Calculated properties

trigonal Cs₂RbNa₁₅As₆ in No. 157
functional: r²SCAN
strong-absorption onset (α = 10 μm⁻¹): 1.734 eV
optical reflectivity at a wavelength of 589 nm: 30.47 %
optical constant n at 589 nm: 3.040
k (589 nm): 1.080
optical constant n at 193 nm: 0.819
k (193 nm): 1.315

MgP4 in P21/c
functional: SCAN+rVV10
strong-absorption onset (α = 10 μm⁻¹): 2.557 eV
optical reflectivity at a wavelength of 589 nm: 31.29 %
optical constant n at 589 nm: 3.520
k (589 nm): 0.246
optical constant n at 193 nm: 2.266
k (193 nm): 2.709

monoclinic Zn₂AlInN₂O₂ in No. 7
functional: mBJ
strong-absorption onset (α = 10 μm⁻¹): 3.825 eV
optical reflectivity at a wavelength of 589 nm: 12.38 %
optical constant n at 589 nm: 2.086
k (589 nm): 0.001
optical constant n at 193 nm: 2.179
k (193 nm): 0.614

stannite-type Cu₂HgGeS₄
functional: r²SCAN
strong-absorption onset (α = 10 μm⁻¹): 1.675 eV
optical reflectivity at a wavelength of 589 nm: 28.82 %
optical constant n at 589 nm: 3.012
k (589 nm): 0.911
optical constant n at 193 nm: 2.102
k (193 nm): 1.390

Cu3AgN4C4O4 in P-1
functional: rev-vdW-DF2
strong-absorption onset (α = 10 μm⁻¹): 2.687 eV
optical reflectivity at a wavelength of 589 nm: 20.81 %
optical constant n at 589 nm: 2.675
k (589 nm): 0.074
optical constant n at 193 nm: 1.058
k (193 nm): 0.994

trigonal In₂SnSiO₆ in No. 157
functional: DD-r²SCANH
strong-absorption onset (α = 10 μm⁻¹): 4.997 eV
optical reflectivity at a wavelength of 589 nm: 8.385 %
optical constant n at 589 nm: 1.815
k (589 nm): 0.000
optical constant n at 193 nm: 2.048
k (193 nm): 0.389

tetragonal lithium tetraselenophosphate (Li₃PSe₄) in No. 121
functional: M06-SX
strong-absorption onset (α = 10 μm⁻¹): 3.982 eV
optical reflectivity at a wavelength of 589 nm: 14.76 %
optical constant n at 589 nm: 2.248
k (589 nm): 0.000
optical constant n at 193 nm: 1.991
k (193 nm): 1.408

tetragonal Na₆S₂O₉ in No. 139
functional: r²SCAN
strong-absorption onset (α = 10 μm⁻¹): 5.442 eV
optical reflectivity at a wavelength of 589 nm: 4.604 %
optical constant n at 589 nm: 1.546
k (589 nm): 0.000
optical constant n at 193 nm: 1.653
k (193 nm): 0.055

monoclinic Sc₄Ta₃NbO₁₆ in No. 5
functional: HSE
strong-absorption onset (α = 10 μm⁻¹): 5.473 eV
optical reflectivity at a wavelength of 589 nm: 13.40 %
optical constant n at 589 nm: 2.155
k (589 nm): 0.000
optical constant n at 193 nm: 3.017
k (193 nm): 0.924

tetragonal zirconium monosulfide (ZrS) in No. 109
functional: mTASK
strong-absorption onset (α = 10 μm⁻¹): 0.967 eV
optical reflectivity at a wavelength of 589 nm: 49.09 %
optical constant n at 589 nm: 3.288
k (589 nm): 2.728
optical constant n at 193 nm: 2.358
k (193 nm): 1.773

monoclinic ordered SnSe₀.₇₅S₀.₂₅ in No. 8
functional: mBEEF
strong-absorption onset (α = 10 μm⁻¹): 1.198 eV
optical reflectivity at a wavelength of 589 nm: 54.95 %
optical constant n at 589 nm: 4.754
k (589 nm): 3.017
optical constant n at 193 nm: 0.964
k (193 nm): 1.932

tetragonal antimony oxysulfide (Sb₂OS₂) in No. 129
functional: HSE12
strong-absorption onset (α = 10 μm⁻¹): 1.113 eV
optical reflectivity at a wavelength of 589 nm: 54.23 %
optical constant n at 589 nm: 4.453
k (589 nm): 3.029
optical constant n at 193 nm: 1.613
k (193 nm): 2.599
measured: Sb2OS2 (kermesite, P-1): refractive index 2.75 (at 589 nm, anisotropic crystal)

orthorhombic Mg₂AgGaSe₂S₂ in No. 42
functional: r²SCAN
strong-absorption onset (α = 10 μm⁻¹): 3.279 eV
optical reflectivity at a wavelength of 589 nm: 18.56 %
optical constant n at 589 nm: 2.514
k (589 nm): 0.000
optical constant n at 193 nm: 2.564
k (193 nm): 1.472

cubic LiTiRhPb in No. 216
functional: EV93
strong-absorption onset (α = 10 μm⁻¹): 1.383 eV
optical reflectivity at a wavelength of 589 nm: 59.46 %
optical constant n at 589 nm: 4.144
k (589 nm): 3.799
optical constant n at 193 nm: 1.337
k (193 nm): 2.088

Si2Sb2TeS5 in P1
functional: r²SCAN+D3(BJ)
strong-absorption onset (α = 10 μm⁻¹): 1.909 eV
optical reflectivity at a wavelength of 589 nm: 38.38 %
optical constant n at 589 nm: 4.138
k (589 nm): 0.680
optical constant n at 193 nm: 1.796
k (193 nm): 1.677

trigonal LaAgSe₂O₈ in No. 164
functional: GGA-PBEsol
strong-absorption onset (α = 10 μm⁻¹): 3.402 eV
optical reflectivity at a wavelength of 589 nm: 13.41 %
optical constant n at 589 nm: 2.155
k (589 nm): 0.040
optical constant n at 193 nm: 2.201
k (193 nm): 0.832

monoclinic MgSnGeO₃ in No. 8
functional: HSE
strong-absorption onset (α = 10 μm⁻¹): 3.197 eV
optical reflectivity at a wavelength of 589 nm: 15.94 %
optical constant n at 589 nm: 2.329
k (589 nm): 0.000
optical constant n at 193 nm: 1.787
k (193 nm): 1.212

orthorhombic LiAlSnSe₄ in No. 74
functional: OFR2
strong-absorption onset (α = 10 μm⁻¹): 2.533 eV
optical reflectivity at a wavelength of 589 nm: 26.66 %
optical constant n at 589 nm: 3.105
k (589 nm): 0.291
optical constant n at 193 nm: 1.667
k (193 nm): 2.259

triclinic In₄Sn₃O₁₂ in No. 1
functional: r²SCAN+rVV10
strong-absorption onset (α = 10 μm⁻¹): 3.563 eV
optical reflectivity at a wavelength of 589 nm: 14.04 %
optical constant n at 589 nm: 2.197
k (589 nm): 0.060
optical constant n at 193 nm: 2.166
k (193 nm): 0.590

monoclinic Cu₂HgGeTeS₃ in No. 8
functional: HSE
strong-absorption onset (α = 10 μm⁻¹): 1.881 eV
optical reflectivity at a wavelength of 589 nm: 31.11 %
optical constant n at 589 nm: 3.405
k (589 nm): 0.606
optical constant n at 193 nm: 2.123
k (193 nm): 1.726

LaBiO2IBr in Imm2
functional: r²SCAN+D3(BJ)
strong-absorption onset (α = 10 μm⁻¹): 3.542 eV
optical reflectivity at a wavelength of 589 nm: 18.70 %
optical constant n at 589 nm: 2.524
k (589 nm): 0.000
optical constant n at 193 nm: 1.742
k (193 nm): 1.645

monoclinic Cd₂Zn₂Hg₂S₃Se₃ in No. 8
functional: HSE
strong-absorption onset (α = 10 μm⁻¹): 2.843 eV
optical constant n at 193 nm: 2.853
k (193 nm): 1.618

tetragonal SiS2 in I-42d, Re substituting for Si, 1 in 8
functional: GGA-PBEsol
strong-absorption onset (α = 10 μm⁻¹): 2.448 eV
optical reflectivity at a wavelength of 589 nm: 25.81 %
optical constant n at 589 nm: 3.062
k (589 nm): 0.099
optical constant n at 193 nm: 2.288
k (193 nm): 1.970

Na2Li2SnO4 in P-1
functional: r²SCAN
strong-absorption onset (α = 10 μm⁻¹): 4.431 eV
optical reflectivity at a wavelength of 589 nm: 7.820 %
optical constant n at 589 nm: 1.776
k (589 nm): 0.000
optical constant n at 193 nm: 1.867
k (193 nm): 0.458

monoclinic CdAl₄SbAs₃Se in No. 6
functional: GGA-PBEsol
strong-absorption onset (α = 10 μm⁻¹): 2.352 eV
optical reflectivity at a wavelength of 589 nm: 34.68 %
optical constant n at 589 nm: 3.847
k (589 nm): 0.258
optical constant n at 193 nm: 1.147
k (193 nm): 2.365

corundum-type In2O3 in R-3c
functional: HSE
strong-absorption onset (α = 10 μm⁻¹): 3.868 eV
optical reflectivity at a wavelength of 589 nm: 11.58 %
optical constant n at 589 nm: 2.032
k (589 nm): 0.000
optical constant n at 193 nm: 2.172
k (193 nm): 0.478
measured: In2O3 (Ia-3): refractive index 2.1

Ag3Sc2AlO6 in C2/m
functional: HISS
strong-absorption onset (α = 10 μm⁻¹): 4.837 eV
optical reflectivity at a wavelength of 589 nm: 13.66 %
optical constant n at 589 nm: 2.173
k (589 nm): 0.000
optical constant n at 193 nm: 2.379
k (193 nm): 1.560

orthorhombic RbCsAu₄As₂ in No. 22
functional: GGA-PBEsol
strong-absorption onset (α = 10 μm⁻¹): 1.085 eV
optical reflectivity at a wavelength of 589 nm: 44.65 %
k (589 nm): 2.407
optical constant n at 193 nm: 1.465
k (193 nm): 1.204

tetragonal indium orthotantalate (InTaO₄) in No. 109
functional: GGA-PBEsol
strong-absorption onset (α = 10 μm⁻¹): 3.960 eV
optical reflectivity at a wavelength of 589 nm: 17.48 %
optical constant n at 589 nm: 2.437
k (589 nm): 0.000
optical constant n at 193 nm: 1.647

diamond (carbon)
functional: WC
strong-absorption onset (α = 10 μm⁻¹): 5.676 eV
optical reflectivity at a wavelength of 589 nm: 17.61 %
optical constant n at 589 nm: 2.446
k (589 nm): 0.000
optical constant n at 193 nm: 3.005
k (193 nm): 0.328
measured: refractive index 2.42 (diamond, visible light)

monoclinic Al₂Ga₂TeSeS₂ in No. 8
functional: HLE16
strong-absorption onset (α = 10 μm⁻¹): 3.312 eV
optical reflectivity at a wavelength of 589 nm: 21.12 %
optical constant n at 589 nm: 2.701
k (589 nm): 0.009
optical constant n at 193 nm: 2.012
k (193 nm): 2.276

Cs2NiBrCl5 in I4mm, I substituting for Cl (site 1 of 2), 20% I
functional: r²SCAN
strong-absorption onset (α = 10 μm⁻¹): 1.511 eV
optical constant n at 193 nm: 1.897
k (193 nm): 0.047